First-principles data

Compound; System; Functional; Remark; Result
adsorbed Al monomer on clean TaN(100) (cubic, distorted); -; transition-state theory on r²SCAN+rVV10 with rev-vdW-DF2's prefactor; "this method missed its lab check on barriers; the slab's magnetism may be an artefact; a soft, vacancy-free slab, unlike the real crystal"; "hopping rate per path in the second easiest direction at 25 °C 0.060 s⁻¹; hopping rate per path in the second easiest direction at 100 °C 36 s⁻¹; hopping rate per path in the second easiest direction at 250 °C 52000 s⁻¹; hopping rate per path in the second easiest direction at 400 °C 2.9e+06 s⁻¹"
the reaction CH3CHCHC* → CH2CHCHC* + H* on Co/Si-terminated CoSi(100); -; optB88-vdW//rev-vdW-DF2; not checked against measurements; reaction energy E_rxn, non-interacting separate adsorbates 0.39 eV
atomic F adsorbed on α-cristobalite SiO2(101) with 2.4 OSiMe3 and 2.4 OH per nm²; coverage 0.61 per nm², reacted: on 1 Si, CH3 came loose from the slab, and in the surface 1 Si-C bond opened; RPBE-D3//r²SCAN+rVV10; "not checked against measurements; one of several forms of this termination; other products may be lower"; reactive adsorption energy from the gas (negative if exothermic) -3.30 eV
hexagonal close-packed Os; -; r²SCAN + spin-orbit coupling; not checked against measurements; "AFS (sum of spin-up and spin-down) 52.2 Å⁻²; ⟨vF⟩ 7.96 ×10⁵ m/s; density of states at the Fermi level 0.580 states/(eV atom)"
reaction [Ni(H₂O)₆]²⁺ + C₇H₅O₂⁻ ⇌ [Ni(C₇H₅O₂)(H₂O)₅]⁺ + H₂O in aqueous solution; ligand, in any protonation state: benzoate; ωB97M-V/SMD//B3LYP-D4 with 12 explicit outer waters; "this method missed its lab check; the method's mean absolute error on like measurements is 1.8 log units"; "log K for binding at 25 °C 4.7; standard Gibbs energy of reaction (ΔrG°) at 25 °C -26.9 kJ mol⁻¹"
Ni(CH₂CHCH₂)₂* dissociation into Ni(CH₂CHCH₂)* and CH₂CHCH₂* on the Al/Ni-terminated NiAl(110) surface; -; rev-vdW-DF2; this method missed its lab check; "transition-state energy relative to the adsorbed reactant 0.13 eV; transition-state energy referenced to the vapour-phase reactant -0.84 eV"
fluorosilicate glass (SiOF) with 7% F (modelled as Si36F8O68); one NO molecule, at one cell's lowest site, centred 3.12 Å from the nearest atom of the undisturbed glass, closest contact N to O 2.91 Å; r²SCAN on r²SCAN+rVV10 geometries; "not checked against measurements; the glass is a bond-switching model; the search can miss sites where the gas takes an electron or reacts"; incorporation energy relative to the isolated gas species (negative if bound) -0.14 eV
monoclinic HfO₂; interstitial N complexed with interstitial N, charge +1, spin 1/2, about C1 symmetry, nucleus: O with 1 N at 1.44 Å and 3 Hf at 2.13 to 2.33 Å, 2.17 Å from the atom with the most spin; DFT-HSE06; this charge is never the stable one; "principal component of A(¹⁷O) with the smallest absolute value 5.77 MHz; ¹⁷O principal hyperfine coupling constant (middle by magnitude) 10.1 MHz; ¹⁷O principal hyperfine coupling constant (largest in magnitude) -51.5 MHz; core correction A1c to the ¹⁷O Fermi-contact hyperfine coupling 14.5 MHz"
SiClCH3(a) → SiCH3(a) + Cl(a) on the Ir(111) facet; -; r²SCAN+rVV10//rev-vdW-DF2; not checked against measurements; reaction energy E_rxn, non-interacting separate adsorbates -0.36 eV
gaseous BMe2(NSi2H6); name: (disilylamino)dimethylborane; r²SCAN-D4//ωB97X-D3(BJ); this method's mean absolute error is over its lab check's limit; VIE 9.52 eV
a-InGaZnO₄ at a low density of 4.75 g/cm³; "Ga atom (neighbours O at 1.81, 1.82 and 1.91 Å; nearest metal In at 3.10 Å; 1.69 Å from the defect) with the most spin in its sphere at an O vacancy (charge +1; the missing O was bonded to 2 In and 1 Ga; nearest metals Ga at 1.7 Å, In at 2.0 Å, In at 2.3 Å, Ga at 3.3 Å and Zn at 3.8 Å)"; HSE06 on r²SCAN geometries; "a learned potential made the glass; this form is never the stable one in HSE06"; "s-like net spin within the atom's PAW radius 0.050 electrons; p contribution to the atom's net spin in its projector augmented-wave (PAW) sphere 0.060 electrons; on-site d spin population (PAW sphere) 0.012 electrons"
reaction [Cu(H₂O)₆]²⁺ + NO₂⁻ ⇌ [Cu(NO₂)(H₂O)₅]⁺ + H₂O in aqueous solution; ligand, in any protonation state: nitrite; LC-ωPBE-D3(BJ)/SMD//B3LYP-D4 with no outer waters; "the same calculation in ωB97M-V/SMD missed its lab check; the method's mean absolute error on like measurements is 8.8 log units"; log K for binding at 25 °C 6.9